r²SCAN+rVV10 predicts that KReN<sub>2</sub> [Cmce] has a net magnetic moment of 0.00 μB per atom.
r²SCAN gives Be<sub>2</sub>Ge<sub>2</sub>AsP<sub>3</sub> [Pc] a bulk modulus of 86 GPa.
r²SCAN predicts that Ag<sub>9</sub>Cu<sub>3</sub>V<sub>4</sub>O<sub>16</sub> [P1] has a volume of 13.7 Å³ per atom.
r²SCAN gives D019 Fe3Sn [P63/mmc] a bulk modulus of 115 GPa.
RPBE predicts that the Cu<sub>29</sub>Be<sub>3</sub>Ge<sub>4</sub>(0001) surface [P31m] has an adsorption energy of OH by RPBE of 0.29 eV, an adsorption energy of Cl by RPBE of -0.79 eV and an adsorption energy of Cl less that of OH by RPBE of -1.08 eV.
r²SCAN gives Si<sub>9</sub>P<sub>4</sub>S<sub>12</sub> [I-43m] a density of 2.15 g/cm³, an energy above competing phases of 4 meV/atom and a cohesive energy of 4.23 eV/atom.
HSE gives CuGaBPO<sub>6</sub> [Cc] a theoretical band gap of 3.71 eV.
r²SCAN gives Tl4MnRu3O14 [R-3m] a largest atomic moment of 2.65 μB, a magnetisation of 0.13 T and a lead of parallel spins over the best other order of -23 meV per magnetic atom.